DFT results

crystal & symmetry & case & theory & remark & isotropic ²⁹Si hyperfine coupling a [MHz] & axial ²⁹Si hyperfine coupling b (A∥ = a + 2b) [MHz] \\
\hline
α-quartz silicon dioxide & - & pair made of F at an interstitial site and a Mg dopant on a Si site (F$_{i}$–Mg$_{Si}$), charge -2, spin 1/2, about C1 symmetry, nucleus: Si with 4 O at 1.59 to 1.62 Å, 3.25 Å from the atom with the most spin & r2SCAN on HSE06 geometries & the isotropic part lacks core polarization & 3.79 & -0.37 \\
4H-silicon carbide & - & pair made of a C vacancy defect and a F dopant on a C site (Vac$_{C}$–F$_{C}$), 4H polytype, charge 0, spin 1/2, on the quasi-cubic site of C and the quasi-cubic site of C, about C1 symmetry, nucleus: Si with 4 C at 1.88 to 1.92 Å, 3.11 Å from the atom with the most spin & HSE06 hybrid DFT & the isotropic part lacks core polarization & -59.3 & -1.58 \\
diamond cubic Si & Fd-3m & interstitial Zr, charge 0, spin 1, about C3v symmetry, nucleus: Si with 4 Si at 2.31 to 2.47 Å and 1 Zr at 2.53 Å, 2.53 Å from the atom with the most spin, mean of 3 alike & HSE06 hybrid DFT & the ground state is unsure; not fully relaxed; the isotropic part lacks core polarization & -6.01 & -1.10 \\
β-silicon nitride & - & pair made of a C dopant on a N site and a C dopant on a N site (C$_{N}$–C$_{N}$), charge -1, spin 1/2, on the N site with 3 Si at a mean 1.73 Å and the N site with 3 Si at a mean 1.73 Å, about C3h symmetry, nucleus: Si with 4 N at 1.70 to 1.74 Å, 4.3 Å from the atom with the most spin, mean of 3 alike & HSE06 hybrid DFT & this charge is never the stable one; the isotropic part lacks core polarization & 2.62 & 0.17 \\
disilicon dinitride oxide (Si$_{2}$N$_{2}$O) & Cmc2$_{1}$, #36 & Cu dopant on a Si site (Cu$_{Si}$), charge +1, spin 2, about C1 symmetry, nucleus: Si with 1 O at 1.61 Å and 3 N at 1.71 to 1.74 Å, 3.15 Å from the atom with the most spin, mean of 2 alike & PBEsol on HSE06 geometries & the isotropic part lacks core polarization & 4.95 & -0.37 \\